Compound  Space group  System  Theory  Remark  Result
Zr6AlC4  P21/m  -  DFT (r2SCAN)  -  lattice constant a 3.389 Å; lattice constant b 17.75 Å; lattice constant c 5.881 Å
(10-10)-oriented Pb2GaLiO6 surface  P-31m, no. 162  9.3 Å slab  DFT (r2SCAN)  -  electron affinity 5.71 eV
L10 RhV  -  Ge_Rh defect, 1-in-16 replacement  r2SCAN+rVV10+SOC  -  density of states within about 0.4 eV of the Fermi level 0.948 states/eV per atom
Ni7Ta  P-6m2, no. 187  neutral V_Ni defect (site 3 of 3), calculated in a cell of 24 atoms  SG4  -  density of states within about 0.4 eV of the Fermi level 1.405 states/eV per atom
(100)-oriented MnRbCs2O4 surface  Imm2, no. 44  15.7 Å slab  hybrid DFT (HSE06)  -  mean distance to the nearest neighbour 2.107 Å; distance between the film's outermost nuclei 15.12 Å; shortest distance between two atoms 1.649 Å
(110)-oriented SiGe surface  Fmmm, no. 69  d_slab = 12.7 Å, hydrogen termination  BEEF-vdW  -  ionization potential 4.76 eV
1T-NbS2  -  Zn_Nb defect, with 11.1% zinc  r2SCAN+D3(BJ)  -  lattice constant a 3.406 Å; lattice constant c 5.826 Å; mean distance from the doped site to its 6 nearest neighbours 2.494 Å; change in volume per atom 1.219 %
SnTi2Mg  P4/mmm, no. 123  neutral V_Mg defect, calculated in a cell of 32 atoms  DFT (r2SCAN)  -  density of states within about 0.4 eV of the Fermi level 0.933 states/eV per atom
Au2Ag3Zn6  C2/m  (001) surface, 10.0 Å film  WC  -  work function 4.37 eV
PbGeP2O8  C2/c, no. 15  In_Ge defect, 1-in-4 replacement  r2SCAN+rVV10  -  calculated widest gap near the Fermi level 4.699 eV; calculated gap between filled and empty levels 0.000 eV
AlGaMn4  Cmmm, no. 65  -  DFT (r2SCAN)  -  density of states within about 0.2 eV of the Fermi level 1.009 states/eV per atom
(11-20)-oriented Ge3Si2C surface  P3m1, no. 156  9.3 Å slab  hybrid DFT (HSE06)  doubtful: it includes the strain energy of another functional's geometry  surface energy 0.96 J/m2
(10-10)-oriented GaScO3 surface  P6_3/mmc, no. 194  11.4 Å slab  r2SCAN+rVV10  -  ionization potential 5.10 eV
Tl3FrI4  Cmmm, no. 65  -  hybrid DFT (HSE06)  -  calculated widest gap near the Fermi level 3.223 eV; calculated gap between filled and empty levels 3.223 eV
Mo2Cu3O9  P-1, no. 2  H_O defect (site 3 of 9), 1-in-18 replacement  HISS  doubtful  calculated widest gap near the Fermi level 1.484 eV
Ta2WMoO11  R3m  -  HLE17  -  electron effective mass 0.81 m_e